Calculated properties

[r²SCAN+rVV10] β-stannous sulfide in No. 63: volumetric mass density = 5.25 g/cc, ΔE vs. competing phases = 23 meV per atom, atomisation energy per atom = 3.77 eV per atom; vs measured: SnS (Pnma): cohesive energy 682 kJ/mol (heats of formation); SnS (orthorhombic, Pnma): density 5.2 g/cm³
[r²SCAN+rVV10] PdBr2F in Immm: volumetric mass density = 5.00 g/cc, ΔE vs. competing phases = 76 meV per atom, atomisation energy per atom = 2.73 eV per atom, DOS at the Fermi level = 0.07 per eV per atom